Computed values

formula, space group, method, result
Zr3AuAl3Ge2, P-62m, r²SCAN, dNN(Au–Al) 2.61 Å; dNN(Al–Ge) 2.63 Å; dNN(Zr–Au) 2.78 Å
KNaSn2F6, R3, r²SCAN, dNN(Sn–F) 2.06 Å; dNN(Na–F) 2.37 Å; dNN(K–F) 2.53 Å
KNaBeI4, P21/m, r2SCAN+rVV10, dNN(Be–I) 2.40 Å; dNN(Na–I) 3.15 Å; dNN(K–I) 3.45 Å
Mn(HF2)2, Fddd, r2SCAN+U, dNN(H–F) 1.14 Å; dNN(Mn–F) 2.20 Å
Ca4Mg3Cu2, C2/m, r²SCAN, Cu–Cu nearest-neighbor distance 2.46 Å; dNN(Mg–Cu) 2.68 Å; dNN(Ca–Cu) 2.96 Å; dNN(Ca–Mg) 3.36 Å
Sc4NCl5, C2/m, r²SCAN, dNN(Sc–N) 2.14 Å; dNN(Sc–Cl) 2.53 Å
Cs7Au4F, C2/m, r²SCAN, dNN(Cs–F) 2.78 Å; dNN(Cs–Au) 3.61 Å
Hf2V3Ge4, P21/c, r²SCAN, dNN(V–Ge) 2.45 Å; dNN(Hf–Ge) 2.71 Å